Computed values

aluminum orthoborate (#9) by HSE06 → ΔH_f -2.75 eV per atom
Sc2SnS5 (C2/m) by a learned potential, quasi-harmonic to first order, on a structure that the potential relaxed and DFT didn't → average linear thermal expansion coefficient at 300 K (machine-learning potential) 13.0 ppm/°C, mean linear thermal expansion coefficient from 300 to 1000 K predicted by a machine-learning potential 13.7 ppm/°C, average Grüneisen parameter at 300 K from a machine-learning potential 1.06, thermal pressure coefficient αK_T at 300 K (MLIP) 1.79 MPa/K
Re2SeS3 (#2), (100) surface plane by r2SCAN+rVV10 → ionization energy 5.87 eV
WAs2Te2 (#156) by HSE06 → hole Fermi surface complexity factor (HSE06) 1.8, smallest principal hole effective mass (HSE06) 0.61 m_0, m_h* in the heaviest direction (HSE06) 0.96 m_0, HSE06 minimum direct VB1–VB2 splitting near the VBM 0.83 eV, assured valence-band Fermi surface complexity factor N_v*K* from HSE06 1.0, assured m*_DOS,h (HSE06) 0.57 m_0
MgCdSb4 (F222), temperature: 900, bands: hse06, carriers: electrons, doping: 19 by phonons at Γ and the response to a field (r2SCAN+rVV10) → static relative permittivity supplied to AMSET 20.3, effective POP energy 13 meV
Li2GeSe3 (#44) by DD-r2SCANH with spin-orbit coupling → DD-r2SCANH minimum direct gap minus fundamental gap 0.08 eV
AlBeSr2 (#160), spin-orbit: if heavy by r²SCAN → r2SCAN electron-phonon resistivity at 300 K in the lowest-resistivity direction, including any SOC correction 31.59 uOhm cm, resistivity anisotropy ρ_max/ρ_min (r2SCAN, with any spin-orbit correction) 3.78, ρ_ph(77 K) from Ziman's formula (r2SCAN, with any SOC correction) 6.24 uOhm cm, temperature coefficient of the phonon-limited resistivity at 300 K (r2SCAN, with any spin-orbit correction) 0.381 % per K, electron transport relaxation time τ_tr at 300 K (Drude model, r2SCAN, incl. any SOC correction) 10.0 fs, r2SCAN plasma energy including any spin-orbit correction 3.42 eV
WSe2 (P-6m2), carriers: electrons by a model fitted to full electron-phonon transport (PBEsol, on bands fitted to HSE06's, with spin-orbit coupling) → peak directionally averaged thermoelectric power factor for electrons, predicted by a model fit to full matrix elements 110 μW/(cm K²)